Simulation summary

Calculations on C8H17N5O5Zn (C2, #5) with r²SCAN+rVV10 yield a formation energy from the elements of -0.44 eV/atom. With r²SCAN+U, we obtain for NbCu2EuSr2O8 (I4/mcm, #140) a formation energy from the elements of -2.58 eV/atom. With r²SCAN, we obtain for PtRh2La6N (R3, #146) a formation energy from the elements of -0.84 eV/atom. Calculations on GaZr2Hf (P4/mmm, #123) with r²SCAN yield a formation energy from the elements of -0.31 eV/atom.